Computed values

PET-OMat-S (machine-learned potential) gives the (001) facet of FeAsS in #14 (10.5 Å thick layer) a surface energy σ of 0.99 J/m2.
MEAM (force field) gives the (0001) surface of hcp Cu in P63/mmc (10.3 Å film) a surface energy σ of 1.15 J/m2. As measured, Cu (Fm-3m) has a mean surface energy of 1.725 J/m² (crystal-vapour).
PBEsol gives the (111) surface of PdMg3 in Pm-3m (12.0 Å film) a surface energy σ of 0.91 J/m2.
SevenNet-l3i5 (machine-learned potential) predicts that the (11-20) facet of Mo3CrC2N2 in #187 (7.1 Å thick layer) has a surface energy σ of 2.57 J/m2.
PBEsol gives the (11-20) surface of Nb3VN4 in P-6m2 (4.4 Å film) a surface energy σ of 2.77 J/m2.
MACE-MPA-0 (machine-learned potential) predicts that the (110) facet of InMnNi2 in #225 (4.3 Å thick layer) has a surface energy σ of 1.18 J/m2.
PBEsol predicts that the (001) facet of PbMg in #51 (5.3 Å thick layer) has a surface energy σ of 0.48 J/m2.
PET-OMat-S (machine-learned potential) predicts that the (10-10) facet of hexagonal GaP (6.6 Å thick layer) has a surface energy σ of 0.63 J/m2. Experimentally, GaP (zinc-blende, F-43m) has a surface energy of 1.9 J/m² ((110) face).
SevenNet-l3i5 (machine-learned potential) predicts that the (101) facet of Cr2BaAs2 in #139 (3.8 Å thick layer) (remark: not the ground state) has a surface energy σ of 0.77 J/m2.
PBE+D3(BJ) gives the (010) surface of GaB2N2As in Cm (9.1 Å film) (remark: doubtful: it includes the strain energy of another functional's geometry) a surface energy σ of -0.18 J/m2.
PET-OMat-S (machine-learned potential) predicts that the (010) facet of NbYO4 in #44 (9.9 Å thick layer) has a surface energy σ of 0.77 J/m2.
MACE-MPA-0 (machine-learned potential) predicts that the (010) surface of InScN2 in Cm (5.3 Å film) has a surface energy σ of 1.36 J/m2.